Calculated properties

Fe₅AlSi₄ [P4/mmm, No. 123], Nᵢ by r2SCAN meta-GGA → single-atom nitrogen binding energy in the host -1.01 eV, ΔV on adding one N atom 7.8 Å3, total magnetic moment of the cell with one extra N atom relative to the pristine cell 0.00 μB
Zr₈CO₃ [C2/m, No. 12], Nᵢ by r2SCAN meta-GGA → single-atom nitrogen binding energy in the host 3.68 eV, ΔV on adding one N atom -0.9 Å3, total magnetic moment of the cell with one extra N atom relative to the pristine cell 0.00 μB
Pd₁₆B₃ [C2/c, No. 15], Nᵢ by DFT-LDA → single-atom nitrogen binding energy in the host -1.49 eV, ΔV on adding one N atom 10.7 Å3, total magnetic moment of the cell with one extra N atom relative to the pristine cell 0.00 μB
Ni₃B [Pnma, No. 62], Nᵢ by r2SCAN meta-GGA → single-atom nitrogen binding energy in the host -1.03 eV, ΔV on adding one N atom 7.5 Å3, total magnetic moment of the cell with one extra N atom relative to the pristine cell 0.00 μB
ordered PbZr₀.₅Ti₀.₅O₃ [P4mm, No. 99], Nᵢ by r2SCAN meta-GGA → single-atom nitrogen binding energy in the host -3.69 eV, ΔV on adding one N atom 10.3 Å3, total magnetic moment of the cell with one extra N atom relative to the pristine cell 1 μB
ordered Hg₀.₂₅Cd₀.₇₅Te [I4̄2m, No. 121], Nᵢ by r2SCAN+rVV10 → single-atom nitrogen binding energy in the host -3.46 eV, ΔV on adding one N atom 7.3 Å3, total magnetic moment of the cell with one extra N atom relative to the pristine cell 1 μB
Cu₁₃Ge₂ [P1̄, No. 2], Nᵢ by r2SCAN meta-GGA → single-atom nitrogen binding energy in the host -1.77 eV, ΔV on adding one N atom 9.4 Å3, total magnetic moment of the cell with one extra N atom relative to the pristine cell 0.00 μB
Ni₃N [P6₃22, No. 182], Nᵢ by r2SCAN meta-GGA → single-atom nitrogen binding energy in the host -1.26 eV, ΔV on adding one N atom 7.7 Å3, total magnetic moment of the cell with one extra N atom relative to the pristine cell 0.00 μB
D03 Ta₃W, Nᵢ by r2SCAN meta-GGA → single-atom nitrogen binding energy in the host 2.39 eV, ΔV on adding one N atom 6.8 Å3, total magnetic moment of the cell with one extra N atom relative to the pristine cell 0.00 μB
Mn5Si3-type Zr₅Si₃ [P6₃/mcm, No. 193], Nᵢ by r2SCAN meta-GGA → single-atom nitrogen binding energy in the host 3.84 eV, ΔV on adding one N atom -3.8 Å3, total magnetic moment of the cell with one extra N atom relative to the pristine cell 0.00 μB
CuGe₁₂Si₁₆P₃ [P1, No. 1], Nᵢ by r2SCAN meta-GGA (remark: may include the filling of a band, with the framework broken) → single-atom nitrogen binding energy in the host -0.11 eV
Ir₂Ge₅ [C2/c, No. 15], Nᵢ by r2SCAN meta-GGA → single-atom nitrogen binding energy in the host -1.59 eV, ΔV on adding one N atom 8.7 Å3, total magnetic moment of the cell with one extra N atom relative to the pristine cell 0.00 μB
ordered TiGe₁.₅Si₀.₅ [Pmma, No. 51], Nᵢ by r2SCAN meta-GGA → single-atom nitrogen binding energy in the host -1.20 eV, ΔV on adding one N atom 12.0 Å3, total magnetic moment of the cell with one extra N atom relative to the pristine cell 0.00 μB
Fe₃Al₂Si₃ [P1̄, No. 2], Nᵢ by r2SCAN meta-GGA (remark: may include the filling of a band) → single-atom nitrogen binding energy in the host -1.03 eV
Zr2TiN [Immm], interstitial N by r2SCAN meta-GGA → single-atom nitrogen binding energy in the host 3.85 eV, ΔV on adding one N atom 0.9 Å3, total magnetic moment of the cell with one extra N atom relative to the pristine cell 0.00 μB
Ti₆CO₂ [P3̄1m, No. 162], Nᵢ by r2SCAN meta-GGA → single-atom nitrogen binding energy in the host 3.71 eV, ΔV on adding one N atom 2.5 Å3, total magnetic moment of the cell with one extra N atom relative to the pristine cell 0.00 μB